Calculated properties

Formula, Symmetry, Case, Theory, Remark, Result
O vacancy near the interface of HfO2/SiO2 on Si(001) (model 2), -, "4.6 Å into the amorphous HfO2 from interface 3, the second interface of SiO2 with HfO2, at a site bonded to 3 Hf, Fermi level at the VBM of Si, against O2 molecules", HISS, one site in one model; not converged with the cell's size; not checked against measurements, formation energy (q = +1) 5.58 eV
wurtzite gallium nitride, P6_3mc, "Ir interstitial, charge 0, spin 1/2, about Cs symmetry, nucleus: Ir with 3 N at 1.99 to 2.44 Å and 5 Ga at 2.21 to 2.58 Å, part of the defect and with the most spin", PBEsol on HSE06 geometries, "transition-metal guests' couplings missed their lab check; much of the isotropic part may be the PAW potential's error; the PAW potential made test molecules' isotropic parts too large; the orbital term is left out, and may be large; the isotropic part lacks core polarization", ¹⁹³Ir isotropic hyperfine coupling constant A_iso -35.7 MHz
a-SiO2 with an areal fluorine density of 4.1×10¹⁴ cm⁻², -, "ligand transfer F* + NbCl5 → Cl* + NbFCl4, which hands Cl to a top Si atom (originally bonded to 3 O and 1 F), in-plane supercell area: 1.45 nm2", transition-state theory on ωB97M-V//r2SCAN+rVV10, "r2SCAN+rVV10 missed its lab check on barriers; one patch of a glass that a learned potential made; the surface is metastable, as it has a lower form", "log10 of the gas-surface reaction rate per open site in s⁻¹ at 1 Torr and 150 °C, gas phase as the initial state -7.7; log10 of the gas-surface reaction rate per open site in s⁻¹ at 1 Torr and 250 °C, gas phase as the initial state -6.3; log10 of the gas-surface reaction rate per open site in s⁻¹ at 1 Torr and 350 °C, gas phase as the initial state -5.3; common logarithm of the elementary-step rate constant in s⁻¹ at 150 °C, referenced to the adsorbed state -3.6; common logarithm of the elementary-step rate constant in s⁻¹ at 250 °C, referenced to the adsorbed state -0.7; common logarithm of the elementary-step rate constant in s⁻¹ at 350 °C, referenced to the adsorbed state 1.3"
Ta substituting for Ir at the Σ3 (111)[1-10] symmetric tilt grain boundary in CsCl-type IrAl, -, one solute atom per 0.62 nm², RPBE, not checked against measurements, "E_seg,min (from a substitutional site in bulk IrAl, negative if bound) -1.29 eV"
single-layer PtS2 on top of polar single-layer α-In2Se3, -, "2×2 on √3×√3R30° cells, polar layer strained, change on switching the dipole from away from PtS2 to toward it", optB86b-vdW, not checked against measurements; sensitive to the choice of valence shells, change in areal energy density 0.83 meV/Å²
H-terminated Ge(111) (one H per surface Ge atom), -, "etch step (*Ge)GeHF2 + HCl(g) → *GeH + GeHClF2(g) (HCl breaking the last Ge-Ge back bond), lateral cell size: 1.25 nm²", HSE06-D3(BJ)//r2SCAN+rVV10 with a ωB97M-V cluster correction, r2SCAN+rVV10 missed its lab check on barriers, E_act (adsorbed reactants → TS) 1.88 eV; saddle-point energy relative to the separated-reactant asymptote 1.61 eV; reverse activation energy relative to the adsorbed products 1.81 eV
Zn2SnO4 (P4122) with W on 6.25% of the Zn sites (1.5×10²¹ cm⁻³), -, "periodic array of neutral dopants, site beside 6 O, at the undoped r2SCAN lattice, site symmetry 2, no spin-orbit coupling", HSE06 on r2SCAN geometries, not checked against measurements; one dopant per cell can't show mixed charge states, number of free electrons donated by each dopant atom 1
a-InGaO (In:Ga = 1:5), -, "Ga atom (bonded to 4 O; to 5 O without the defect; 2.20 Å from the defect) at an O vacancy holding one H (charge -1; as H on metal; the missing O was bonded to 3 Ga; nearest metals Ga at 2.0 Å, Ga at 2.2 Å, Ga at 2.2 Å, Ga at 3.4 Å and In at 3.5 Å)", r2SCAN, "not checked against measurements; a learned potential made the glass; it may ionize in a larger cell; metals trap two of the electrons, and in HSE06 such forms are almost never as stable as charge +1; without the cell's charged background, about 0.2 eV higher per unit of positive charge; with the core hole its sign may differ", "Ga 1s binding energy shift without final-state effects, relative to the Ga average in the defect-free film 0.23 eV; initial-state contribution to the Ga 1s binding energy shift, referenced to the same atom with no defect present 0.18 eV"
polar Pca2₁ phase of Hf0.5Zr0.5O2 with 12.5 cat.% Al and 6.25 cat.% W, -, "stress-free, one SQS (Hf13Zr13Al4W2O64), homogeneous switching, polar layers become spacers and spacers become polar", r2SCAN+rVV10, this method missed its lab check; another path to the same state is lower; real films switch at far lower fields, "Ec (intrinsic, max. path slope, forward) 4.2 MV/cm; theoretical intrinsic coercivity from the steepest slope of the polarization-reversal path, backward 7.9 MV/cm"
gaseous Hf(NMe2)3(SMe)⁺, -, "doublet, cation of: tris(dimethylamido)(methanethiolato)hafnium", ωB97X-D3(BJ), -, zero-point energy 7.757 eV
Al substituting for Ti at the coincidence interface of C54 TiSi2(001) with N-terminated wurtzite AlN(000-1), -, "substituting on the most open Ti site, one solute atom per 0.79 nm², matched at 4:9 surface cells, rotated by 0.1°, AlN strained by 2.5% and 1.9%, with a the shortest axis and c the longest", r2SCAN, "not checked against measurements; an idealized interface, with no sites tried inside the AlN", segregation energy relative to a substitutional site in bulk TiSi2 (negative = favorable segregation) -1.02 eV
a-GaZnO (Ga:Zn = 5:1), -, "Zn atom (bonded to 4 O; 3.19 Å from the defect) at interstitial H (charge -1; as a hydroxyl; nearest metals Ga at 2.5 Å, Ga at 2.8 Å, Ga at 2.8 Å, Ga at 2.8 Å and Zn at 3.2 Å)", HSE06 on r2SCAN geometries, such values missed their lab check; a learned potential made the glass; metals trap two of the electrons, ⁶⁷Zn NQCC (C_Q) 14.4 MHz
α-alumina, -, "Ca-for-Al substitution complexed with a N-for-O substitution, charge -1, spin 1/2, about C1 symmetry, nucleus: O with 4 Al at 1.85 to 1.97 Å, 2.63 Å from the atom with the most spin", HSE06, -, isotropic part of the ¹⁷O hyperfine tensor -11.2 MHz; ¹⁷O dipolar hyperfine coupling T (A∥ = a_iso + 2T) -4.19 MHz; eQV_zz/h at the ¹⁷O nucleus 2.23 MHz; quadrupole asymmetry parameter 0.40; ∫(ρ↑ − ρ↓) dV over the atom's Voronoi cell 0.023 electrons; s-orbital spin population in the atom's PAW sphere 0.001 electrons
amorphous 3:1:1 indium-gallium-zinc oxide, -, "Ga atom (bonded to 4 O; 3.51 Å from the defect) at interstitial H (charge -1; as H on metal; nearest metals In at 1.8 Å, In at 1.9 Å, In at 3.1 Å, In at 3.3 Å and Ga at 3.4 Å)", r2SCAN, such values missed their lab check; a learned potential made the glass; usually not the lowest form at this charge, NQCC C_Q for Ga-71 13.7 MHz; η (EFG) 0.68
4H-silicon carbide, P6_3mc, "As-for-Si substitution complexed with a B-for-Si substitution, 4H, q = 0, Si site with 4 C at 1.88–1.89 Å and Si site with 4 C at 1.89–1.90 Å", r2SCAN, -, Bader partial charge q on one carbon atom lying 1.1 Å from the defect center -2.07 e; average net Bader charge of 2 carbon atoms at a distance of 2.3 Å from the defect centre -2.58 e; average net Bader charge of 2 carbon atoms at a distance of 2.5 Å from the defect centre -2.25 e; Bader partial charge q on one silicon atom lying 2.6 Å from the defect center 2.72 e; Bader partial charge q on one carbon atom lying 3.1 Å from the defect center -2.57 e; Bader partial charge q on one carbon atom lying 3.3 Å from the defect center -2.26 e
amorphous form of In2O3, -, "In atom (bonded to 5 O at 2.10 to 2.22 Å), non-defective cell, melt-quench realization 7", LAK on r2SCAN geometries, "such values missed their lab check, which had only other elements; a learned potential made the glass", ¹¹⁵In C_Q -152 MHz
gas-phase dissociative electron attachment e⁻ + FeCpEt(CO)2 → FeCpEt(CO)⁻ (rearranged) + CO, -, -, r2SCAN-D4//ωB97X-D3(BJ), not checked against measurements; the double hybrid and the other functionals disagree, thermodynamic energy threshold E_thr at 0 K 0.60 eV
the second transition state in the aqueous cleavage of the Si-O bond of Si(OH)2F-OH by HO2⁻ (keeping its O-O bond), -, "3 further explicit waters, etchant at 1 mol/L, associative path; at this point: Si-O breaks and H transfer", B3LYP-D4/C-PCM, -, Si(central)–O(leaving) bond length 2.258 Å; imaginary frequency magnitude 186 cm⁻¹
amorphous 2:3:1 indium-gallium-zinc oxide, -, "Zn atom (bonded to 4 O; 2.96 Å from the defect) at an O vacancy (charge +2; the missing O was bonded to 1 In and 2 Ga; nearest metals Ga at 2.2 Å, In at 2.2 Å, Ga at 2.8 Å, Zn at 3.0 Å and In at 3.1 Å)", r2SCAN, such values missed their lab check; a learned potential made the glass, ⁶⁷Zn NQCC (C_Q) -11.1 MHz; η (EFG) 0.61
(2×1) reconstruction of clean Si(001), -, "band of the Si-H stretch of SiH bonded to Ge and two Si (one mode per cell) at the reacting site after the step SiH3Cl(g) → SiH2Cl* + H* (at the two atoms of one dimer (bare Si and bare Ge)), slab model with a cell area of 2.4 nm²", rev-vdW-DF2, the product may have lower forms, average length of the bonds undergoing the stretching vibration 1.506 Å
ferroelectric Pca2_1 Hf0.5Zr0.5O2(001) film sandwiched between O-terminated RuO2(100) electrodes under short-circuit conditions, -, "8 cation planes thick, ordered alloy, rutile RuO2 strained to fit the film, abrupt single-domain model, polarization counted from cubic fluorite, with 1/2 O added for each outermost cation at its top interface, polarized away from the top interface", LDA on r2SCAN+rVV10 geometries, the same calculation in HSE06 missed its lab check; sensitive to spin; the film became distorted at an interface, electron Schottky barrier height with polarization pointing away from the interface 3.55 eV; Schottky barrier for electrons ΦBn (P toward the contact) 1.82 eV; hole barrier Φh at the interface with negative bound polarization charge 0.46 eV; hole barrier Φh at the interface with positive bound polarization charge 2.18 eV
MgO, Fm-3m, "Au on Mg's site, net spin 2 μB at charge +1 and 1 μB at charge 0", r2SCAN, the spin is unsure; such values missed their lab check, "Franck–Condon shift dFC in charge state +1, from the geometry of charge state 0 1.17 eV; SHR in charge state +1, from the geometry of charge state 0 18; 1D effective phonon energy ħΩ, charge +1, +1/0 CCD 56 meV; Franck–Condon shift dFC in charge state 0, from the geometry of charge state +1 1.26 eV; SHR in charge state 0, from the geometry of charge state +1 19; 1D effective phonon energy ħΩ, charge 0, +1/0 CCD 58 meV"
"BAs:Si (F-43m, [Si] = 1.1×10²¹ cm⁻³, 3.12% of the As sublattice)", -, "periodic charge-neutral doping, pristine r2SCAN lattice constants, SOC not included", r2SCAN, not checked against measurements, "shift of the valence band maximum on doping, referenced to the host atomic cores 0.116 eV; unfolded spectral weight of the valence band maximum 98 %; silicon character of the valence band edge 2.5 %; doping-induced conduction band edge shift (aligned at the host cores) 0.067 eV; Bloch character retained by the conduction band edge 99 %; percentage contribution of silicon to the conduction band minimum (CBM) 1.0 %"
Ru(0001)-(2×2) with 0.25 ML of O in hcp sites, -, "surface O atom (bonded to 3 Ru, and to Hf of the adsorbate; 0.1 Å above the adsorbate-free surface's top heavy atom) beside intact adsorbed Hf(NEt2)4, adsorption density 0.57 nm⁻²", r2SCAN ΔSCF on r2SCAN+rVV10 geometries, "its lab check passed, but had no case like this", "O 1s core-level binding energy (CLBE, Fermi-level reference, aligned to one measured peak) 530.39 eV"
"Si3H8 adsorbed on a CoSi2(111) slab, Si-terminated and precovered with 4.0 Cp per nm²", -, periodic surface cell of 1.49 square nanometres, rev-vdW-DF2, the layer has a lower arrangement that the search missed, length of the longest Si-H bond within the adsorbed species 1.50 Å; longest silicon-silicon bond length in the adsorbate 2.36 Å
bare SnO2(110) in the rutile structure, -, "ordered monolayer of the carboxylic acid C12H24O2 (R-COOH → RCOO* + H*, R = undecyl, H* on a surface anion)", r2SCAN+rVV10 on rev-vdW-DF2 geometries, "this kind of calculation missed its lab check; sensitive to the slab's thickness; at one density or more, not every molecule is bonded to the surface; at one density or more, protons moved, so the layer isn't quite the equation's product", "surface density that minimises the energy per adsorbed molecule (2.33, 3.11 and 4.66 compared) 2.33 molecules/nm²"
Si-Si cleavage reaction between F⁻(aq) and the SiH(SiH3)2-SiH3 cluster model of silicon, -, "1 further explicit water, etchant at 1 mol/L, associative path", ωB97M-V/C-PCM//B3LYP-D4, this method missed its lab check; with so few waters the barrier may be far off, maximum Gibbs energy rise from the reactants or any minimum to a later transition state at 25 °C 70.1 kJ/mol; lg(k/s⁻¹) per bond from Eyring theory at 25 °C and c(etchant) = 1 mol/L 0.5
"hydroxylated hexagonal La2O3(0001), with 10.0 OH per nm²", -, "O atom (in C4H10AlO; bonded to C and Al, and to La of the surface; accepting 2 H bonds from O) of the adsorbed product of the step O-H* + AlMe2(OiPr) → O-AlMe(OiPr)* + CH4, coverage 0.83 per nm²", PBEsol ΔSCF on r2SCAN+rVV10 geometries, "its lab check passed, but had no case like this; one of several forms of this termination; the surface is metastable, as it has a lower form; the substrate's O line converged slowly; the product may have lower forms; a little less sure, as it converged slowly", XPS chemical shift of O 1s from the substrate component 2.78 eV
ZB indium phosphide, -, "Si-for-In substitution complexed with the H interstitial, charge +1, spin 1/2, about C3v symmetry, nucleus: P with 1 Si at 2.27 Å and 3 In at 2.60 to 2.64 Å, 4.43 Å from the atom with the most spin, mean of 3 alike", HSE06, this charge is never the stable one; the isotropic part lacks core polarization, isotropic hfcc a(³¹P) 28.5 MHz; b(³¹P) (A∥ = a + 2b) 10.8 MHz
Ar at the bcc Mo Σ5 (310)[001] symmetric tilt GB, -, solute coverage of one atom per 0.78 nm², RPBE, only its sign in r2SCAN was checked against measurements, "effect of solute on work of separation, per solute atom, Rice-Wang (positive = cohesion-enhancing, negative = embrittling), without solute rearrangement to other surface sites -6.55 eV"
amorphous Ga-Zn oxide (Ga:Zn = 1:5), -, "O atom (bonded to 1 Ga and 2 Zn; 3.79 Å from the defect) at an O vacancy with one H 2.8 Å away (charge -1; as H on metal; the missing O was bonded to 1 Ga and 2 Zn; the metals nearest to the vacant site are Zn at 1.5 Å, Ga at 1.6 Å, Zn at 1.9 Å, Zn at 3.2 Å and Zn at 3.5 Å)", HSE06 on r2SCAN geometries, "such values missed their lab check; a learned potential made the glass; metals trap two of the electrons, and in HSE06 such forms are almost never as stable as charge +1", ¹⁷O quadrupole coupling constant (C_Q) 5.67 MHz
reaction SiCl4* → SiCl3* + Cl* on Si-terminated C54-TiSi2(111) precovered with 10.3 Cl per nm², -, periodic surface cell of 1.36 square nanometres, r2SCAN+rVV10//rev-vdW-DF2, "the same calculation in rev-vdW-DF2 missed its lab check on clean surfaces' barriers; the layer has a lower arrangement that the search missed; the barrier may be too high, as the path starts above the reactants' lowest state; the surface itself rearranges; counts from the reactant's rearranged layer; the top may be too high, as its layer is in a higher form than the reactant's; may include a further rebuilding of the surface; the barrier may be too low, as DFT didn't follow the whole path", apparent activation energy relative to the gas-phase reactant 1.92 eV